First-principles data

Task: estimate the r2SCAN+rVV10//rev-vdW-DF2 result for Al(CH3)2Br(ads) → Al(CH3)Br(ads) + CH3(ads) on Al-terminated ZrAl3-type ZrAl3(110) (remark: the same calculation in rev-vdW-DF2 missed its lab check; no saddle, as the path falls straight to the products; the top lies below the separated reactants or products).
Answer: E_max(proposed path) − E(adsorbed reactant) -0.01 eV and top of the proposed energy profile, with the gas-phase reactant as the zero of energy -1.68 eV

Task: estimate the r2SCAN+rVV10//rev-vdW-DF2 result for BH2* → BH* + H* on Pt(111) (remark: the same calculation in rev-vdW-DF2 missed its lab check; no saddle was found on the path).
Answer: E_max(proposed path) − E(adsorbed reactant) 0.00 eV